{"formula": "rutile SnO2", "sg": "P42/mnm", "case": "+2% biaxial strain in the (001) plane", "xc": "PBEsol", "energy relative to the unstrained structure [meV per atom]": 7.885, "mean in-plane stress σ_∥ (positive = tensile) [GPa]": 5.343}
{"formula": "Al2 N1 P1", "sg": "#160", "case": "(11-20) in-plane biaxial strain of +2%", "xc": "LDA", "energy relative to the unstrained structure [meV per atom]": 8.934, "mean in-plane stress σ_∥ (positive = tensile) [GPa]": 4.630}
{"formula": "Ba4 O10 Ti3", "sg": "#64", "case": "under uniaxial strain of -2.4% in the [010] direction", "xc": "rigid-ion Morse (force field)", "remark": "doubtful", "energy relative to the unstrained structure [meV per atom]": 5.506, "σ (uniaxial, tension positive) [GPa]": -5.440}
{"formula": "GST-225", "sg": "#8", "case": "(001) in-plane biaxial strain of -3%", "xc": "PBEsol", "energy relative to the unstrained structure [meV per atom]": 19.46, "mean in-plane stress σ_∥ (positive = tensile) [GPa]": -3.654}